DFT results

formula & space group & system & theory & result \\
\hline
alpha-LiAlO2 & R-3m & +1% uniaxial strain along [0001], other dimensions held & DFT (PBEsol) & mean distance to the nearest neighbour 1.966 Å; shortest distance from O to its first shell of neighbours 1.917 Å; longest distance from O to its first shell of neighbours 2.115 Å \\
ringwoodite (Mg$_2$SiO$_4$) & - & [001]–[110] shear strain: +5.4% & DFT (PBE) & mean distance to the nearest neighbour 1.791 Å; shortest distance from Si to its first shell of neighbours 1.675 Å; longest distance from Si to its first shell of neighbours 1.686 Å \\
Ti2CoNiGe2 & Pmn21 & +2.4% biaxial strain in the (001) plane, other dimensions held & DFT (PBE) & mean distance to the nearest neighbour 2.488 Å; shortest distance from Co to its first shell of neighbours 2.397 Å; longest distance from Co to its first shell of neighbours 2.438 Å \\
La$_3$Ti$_2$AlO$_9$ & P$\bar{3}$m1 & [0001]–[11$\bar{2}$0] shear strain: +3% & DFT (PBE) & mean distance to the nearest neighbour 2.075 Å; shortest distance from Al to its first shell of neighbours 1.872 Å; longest distance from Al to its first shell of neighbours 1.925 Å \\
CdHgZnS$_3$ & Imm2 & [001]–[100] shear strain: +2.25% & DFT-LDA & mean distance to the nearest neighbour 2.408 Å; shortest distance from S to its first shell of neighbours 2.319 Å; longest distance from S to its first shell of neighbours 2.515 Å \\
GeSi$_2$O$_6$ & C222 & +1.6% strain along [001], no Poisson relaxation & DFT (PBEsol) & mean distance to the nearest neighbour 1.646 Å \\
Fe$_2$PCl & - & 2D sheet & DFT (PBEsol) & mean distance to the nearest neighbour 2.312 Å; height between the outermost atoms 3.196 Å; lattice constant a 3.427 Å; mean distance from the P site to its 4 nearest neighbours 2.280 Å \\
ordered GaP$_{0.5}$Sb$_{0.5}$ & P3m1 & (0001) in-plane biaxial strain of +2%, no out-of-plane cell relaxation & DFT (PBE) & mean distance to the nearest neighbour 2.496 Å; shortest distance from P to its first shell of neighbours 2.408 Å; longest distance from P to its first shell of neighbours 2.534 Å \\